Computed values

| crystal | space group | functional | index of refraction at 589 nm (excitons included) |
|---|---|---|---|
| Al4 Ba1 Pb1 S8 | P422 | HSE06+BSE | 2.608 |